DFT results

With r²SCAN, we obtain for NiSiP (P2₁3) a magnetic moment per atom of 0.0 μB/atom.

With HSE, we obtain for Bi₂SnS₄ (Pnma) a magnetic moment per atom of 0.0 μB/atom.

With r²SCAN+rVV10, we obtain for Lu3NbOs4 (P4/mmm) a magnetic moment per atom of 0.0 μB/atom.

With r²SCAN+U, we obtain for CaSnW₂O₈ (C2) a magnetic moment per atom of 0.0 μB/atom.

With r²SCAN, we obtain for Co₅CdIn₁₀ (Pm) (remark: the magnetic order is undecided) a magnetic moment per atom of 0.3 μB/atom.

With r²SCAN, we obtain for ZnAlP2N5 (Cm) a magnetic moment per atom of 0.0 μB/atom.

Calculations on brannerite-type ZnV₂O₆ with r²SCANh yield a magnetic moment per atom of 0.0 μB/atom.

Calculations on HfSiSe (P4/nmm) with r²SCAN yield a magnetic moment per atom of 0.0 μB/atom.

With r²SCAN, we obtain for NaY₂S₃ (P6₃/mmc) a magnetic moment per atom of 0.0 μB/atom.

With r²SCAN, we obtain for Cu₅Be₂Si₂BS₁₀ (I4̄) a magnetic moment per atom of 0.0 μB/atom.

With r²SCAN, we obtain for Ti8N7 (Fm-3m) a magnetic moment per atom of 0.0 μB/atom.

Calculations on FeNi₂Cu (P4/mmm) with r²SCAN yield a magnetic moment per atom of 1.1 μB/atom.